Computed values

crystal	system	method	remark	ε(0/-1) − E_VBM, GaN [eV]
V_O–H pair near the SiO2/GaN heterointerface on the polar faces	5.8 Å deep in a-SiO2 on Ga-face GaN (0001), interface 1	hybrid DFT (HSE06)	one site in one model; a metastable level; this method missed its lab check	2.66